{"formula": "Ga2O3 with an amorphous structure", "case": "Ga atom (with a share of the trapped electrons; neighbours O at 1.89, 1.89 and 2.01 Å; nearest metal Ga at 2.53 Å; 1.37 Å from the defect) at an O vacancy (charge 0; the missing O was bonded to 3 Ga; nearest metals Ga at 1.4 Å, Ga at 1.5 Å, Ga at 2.3 Å, Ga at 3.3 Å and Ga at 3.3 Å)", "xc": "r2SCAN meta-GGA", "remark": "such values missed their lab check; a learned potential made the glass; the sign means little, as η is near 1", "⁷¹Ga QCC (C_Q) [MHz]": -23.9, "η (EFG)": 0.92}